First-principles data

With optB88-vdW//rev-vdW-DF2, we obtain for the reaction NH* + O* → OH* + N* on Al-terminated γ-TiAl(110) (remark: the same calculation in rev-vdW-DF2 missed its lab check) a transition-state energy relative to the separately adsorbed reactants of 1.25 eV.
Calculations on the surface step MoO(OH)Br₂* + H* → MoOBr₂* + H₂O* on the (321) face of molybdenum with RPBE//rev-vdW-DF2 (remark: only an estimate, as no saddle converged; further bonds break past the saddle) yield a transition-state energy relative to the separately adsorbed reactants of 1.28 eV.
Calculations on the elementary step Al(CH₃)₂* + CoCl₂* → Al(CH₃)₂Cl* + CoCl* on Al/Co-terminated CoAl(110) with r2SCAN+rVV10//rev-vdW-DF2 (remark: the same calculation in rev-vdW-DF2 missed its lab check; the energy of spin polarization is rev-vdW-DF2's; the saddle has no imaginary mode on a rigid slab; close to its periodic image, so may depend on the cell's size; may be too high, as its change with spin is borrowed; a lower path, on which other bonds change too, may exist; the barrier may be too low, as DFT didn't follow the whole path; the slab's lower magnetic state isn't used) yield a transition-state energy relative to the separately adsorbed reactants of 0.55 eV.
Calculations on the reaction Ti(N(CH3)2)2Cl2* + Al* → Ti(N(CH3)2)2Cl* + AlCl* on Al-terminated Al3Ti(110) with r2SCAN+rVV10//rev-vdW-DF2 (remark: the same calculation in rev-vdW-DF2 missed its lab check; a lower path, on which other bonds change too, may exist) yield a transition-state energy relative to the separately adsorbed reactants of 0.99 eV.
With optB88-vdW//rev-vdW-DF2, we obtain for the surface step CH₃N(CH)CHCN(CH₂)CH₃* + O* → CH₃N(C)CHCN(CH₂)CH₃* + OH* on the (0001) face of cobalt (remark: the same calculation in rev-vdW-DF2 missed its lab check; close to its periodic image, so may depend on the cell's size) a transition-state energy relative to the separately adsorbed reactants of 1.31 eV.
With rev-vdW-DF2, we obtain for the reaction Ru(cymene)(tmm)* + O* → Ru(cyclo[C(CH(CH3)2)CHCHC(CH2)CHCH])(tmm)* + OH* on Ru(0001) (cymene: p-cymene, tmm: trimethylenemethane) (remark: this method missed its lab check) a transition-state energy relative to the separately adsorbed reactants of 1.41 eV.
With RPBE//rev-vdW-DF2, we obtain for the reaction H2* + Cl* → HCl* + H* on Si-terminated hexagonal MoSi2(10-11) (remark: the surface itself rearranges) a transition-state energy relative to the separately adsorbed reactants of 1.31 eV.
Calculations on the reaction of Al(CH₃CH(CH₂)CH₃)3Cl* with RhCl₂* to give Al(CH₃CH(CH₂)CH₃)2Cl* and Rh(CH₃CH(CH₂)CH₃)Cl₂* on the Al/Rh-terminated (110) surface of RhAl with r2SCAN+rVV10//rev-vdW-DF2 (remark: the same calculation in rev-vdW-DF2 missed its lab check; a much lower path may exist; further bonds break past the saddle) yield a transition-state energy relative to the separately adsorbed reactants of 1.28 eV.